Task: estimate the TASK result for the H-decorated V_N near the interface between Si3N4 and the polar Al0.25Ga0.75N surfaces (cation-polar (0001) Al0.25Ga0.75N/Si3N4 interface #1, site 1.4 Å into Al0.25Ga0.75N) (remark: one site in one model; shallow levels aren't counted; the passivant doesn't stay bonded at the defect; its depth differs with its charge).
Answer: stable defect charge at EF − EV = 0, with EV that of Al0.25Ga0.75N 2 e and q(EF = E_CBM), Al0.25Ga0.75N 0.00 e